Simulation summary

surface reaction Al(C2H5)I* → AlI* + C2H5* on η2 CuAl(001) (Al/Cu termination, b < c < a setting)
functional: r2SCAN+rVV10//rev-vdW-DF2
remark: the same calculation in rev-vdW-DF2 missed its lab check
reaction barrier measured from the adsorbed reactant: 0.70 eV

breakdown of CH2NH2 already adsorbed on Al/Ru-terminated RuAl(110) into CH2* and NH2*
functional: optB88-vdW//rev-vdW-DF2
remark: the same calculation in rev-vdW-DF2 missed its lab check; further bonds break past the saddle
reaction barrier measured from the adsorbed reactant: 0.97 eV

the reaction Ir(CH2CH)(C2H4)(acac)* → Ir(CH2CH)(C2H4)* + acac* on Ir(100), acac: acetylacetonate
functional: r2SCAN+rVV10//rev-vdW-DF2
remark: the same calculation in rev-vdW-DF2 missed its lab check; the saddle has no imaginary mode on a rigid slab; the barrier may be too low, as DFT didn't follow the whole path
reaction barrier measured from the adsorbed reactant: 0.71 eV

reaction Ta(NH3)Cp(CO)3* → TaCp(CO)3* + NH3* on N-terminated ε-TaN(10-11)
functional: r2SCAN+rVV10//rev-vdW-DF2
remark: the same calculation in rev-vdW-DF2 missed its lab check
reaction barrier measured from the adsorbed reactant: 0.38 eV